First-principles data

non-polar Pbcn phase of HfO2 with 6.25% of the cations replaced by Sc and 6.25% by P, fully relaxed, single Hf28Sc2P2O64 SQS; PBEsol (remark: not checked against measurements); energy relative to the polar Pca21 phase 42.7 meV per formula unit